Task: estimate the PBEsol on HSE06 geometries result for the Vac_Ga–W_In pair in InGaZnO4 (IGZO) in P2/m (Ga and Zn ordered in rows, charge +2, spin 1, on the In site with 6 O at a mean 2.19 Å, about C1 symmetry, nucleus: Zn with 4 O at 1.92 to 2.00 Å, 4.09 Å from the atom with the most spin) (remark: the isotropic part lacks core polarization).
Answer: a_iso(⁶⁷Zn) -11.4 MHz and b(⁶⁷Zn) (hyperfine convention A∥ = a + 2b) 3.12 MHz

Q: What does rev-vdW-DF2 give for the reaction Al(CH3)BrCl* → AlBrCl* + CH3* on Al-terminated Al3Ta(110) (remark: this method missed its lab check; the saddle has no imaginary mode on a rigid slab)?
A: The activation barrier relative to the adsorbed reactant is 0.79 eV and the saddle-point energy with respect to the gaseous reactant is -1.26 eV.

Task: estimate the r2SCAN+rVV10 result for rock-salt AlN with 12.5% of the cations replaced by Zn and 4.17% of the N atoms removed for charge neutrality (zero external stress, random alloy modelled by one Al42Zn6N46 SQS).
Answer: mean Bader charge on Al atoms 2.53 e, mean Bader charge on Zn atoms 1.14 e and mean Bader charge on N atoms -2.46 e

Q: What does DD-r2SCAN give for Ir on Si's site in β-Si3N4 in P63/m (net spin 1 μB at charge 0 and 2 μB at charge -1) (remark: the spin is unsure; such values missed their lab check)?
A: The reorganization energy in charge state 0, from the optimized geometry of charge state -1 is 0.77 eV, the Huang–Rhys factor S for relaxation in charge state 0 from the geometry of charge state -1 is 14, the accepting-mode phonon energy ħΩ for charge state 0, along the 0/-1 configuration coordinate is 44 meV, the reorganization energy in charge state -1, from the optimized geometry of charge state 0 is 0.77 eV, the Huang–Rhys factor S for relaxation in charge state -1 from the geometry of charge state 0 is 15 and the accepting-mode phonon energy ħΩ for charge state -1, along the 0/-1 configuration coordinate is 42 meV.

Task: estimate the LAK + Boltzmann transport result for Al-terminated θ-CuAl2(001) with a flat, clean surface (1×1 lateral periodicity) (remark: the same calculation in r2SCAN missed its lab check on pure metals).
Answer: degree of diffuse electron scattering, 1 - p (0 when purely specular) 0.179, surface-scattering contribution to the resistivity–thickness product per surface, thick-film limit 3.63 μΩ cm nm, surface diffuseness 1 − p of the unrelaxed structure (0 = fully specular) 0.180 and dρ/d(1/t) per surface in the thick-film limit for specularity parameter p = 0 20.23 μΩ cm nm

Task: estimate the ωB97M-V//r2SCAN+rVV10 result for the etch step *Hf + *OH + HBr(g) → *Hf-Br + H2O(g) (HBr turning OH into H2O; once the site has reacted with 1 HBr) on clean (-111) facet of m-HfO2 (1.31 nm² slab cell) (remark: not checked against measurements; other bonds change too).
Answer: overall activation barrier including product desorption (maximum energy increase from any state to a subsequent one) 0.60 eV

Task: estimate the PBEsol result for the band of the O-H stretch of OH bonded to Si (2 modes per cell) at the reacting site before the step O-H* + SiPh(OMe)3 → O-SiPh(OMe)2* + MeOH on a-SiO2 (4.1 OH/nm²) (1.5 nm² per periodic cell) (remark: not checked against measurements; one small patch, and a learned potential made the glass).
Answer: out-of-plane IR intensity per cell 67 km/mol

Task: estimate the transition-state theory on r2SCAN+rVV10 result for the reaction Hf(MeCp)2Me(OMe) → Hf(MeCp)2(OMe)* + Me* (Hf(MeCp)2Me(OMe) = methoxo(methyl)bis(methylcyclopentadienyl)hafnium) on amorphous TiO2 surface with an OH density of 4.1 nm⁻² (lateral cell area 1.46 nm², under 10 Pa of gas) (remark: this method missed its lab check on sticking probabilities; a lower path may exist; one patch of a glass that a learned potential made; the product can fall back, so it assumes a further step that takes 1 s; the saddle covers only part of the step; with estimated vibrations).
Answer: log10 of the site-normalised net rate (s⁻¹) at 150 °C, parallel reactions not considered -1.2, log10 of the site-normalised net rate (s⁻¹) at 250 °C, parallel reactions not considered -4.2, log10 of the site-normalised net rate (s⁻¹) at 350 °C, parallel reactions not considered -6.4 and log10 of the site-normalised net rate (s⁻¹) at 450 °C, parallel reactions not considered -8.0